Ca2Co3Cd (R-3m), spins 120° order by DFT (LDA) => density of states within about 0.2 eV of the Fermi level 1.349 states/eV per atom, largest spin moment on one atom 0.786 μB, energy relative to the parallel start 117.1 meV per Co atom
orthorhombic FeRhNi₄ (Amm2, #38) by PET-OMat-S (machine-learned potential) => shear modulus (Hill average) 84.72 GPa, Young's modulus (Hill average) 218.1 GPa, Poisson's ratio (Hill average) 0.287, longitudinal speed of sound in a polycrystal 5.491 km/s, transverse speed of sound in a polycrystal 3.000 km/s, elastic Debye temperature 440.4 K